DFT results

The reaction Si-C + HCl → Si-Cl + H-C of one molecule with one Si-C bond in hydrogenated amorphous silicon carbide (SiC:H) with 42% H (modelled as Si40C44H60) (at one 1.88 Å bond picked as typical, with the attacked Si bonded to 4 C, and the leaving C to 2 H and 2 Si at angles of 107°, 108° and 111° to the bond, in the product) was studied in r2SCAN+rVV10 (remark: the glass is a bond-switching model), where its net Bader charge of the silicon atom under attack equals 2.74 e, its leaving C Bader charge equals -0.66 e, its Bader charge of the molecule-derived Cl equals -0.77 e and its Bader charge on the transferred H atom equals -0.02 e. The reaction Si-O + H2S → Si-SH + H-O of one molecule with one Si-O bond in borophosphosilicate glass with three B and two P to 14 Si (modelled as Si28B6P4O75) (at one 1.62 Å bond picked as typical, with the attacked Si bonded to 4 O, and the leaving O to 2 Si at an angle of 143° to the bond, before the molecule comes) was studied in r2SCAN+rVV10 (remark: the glass is a bond-switching model), where its net Bader charge of the silicon atom under attack equals 3.27 e and its leaving O Bader charge equals -1.63 e.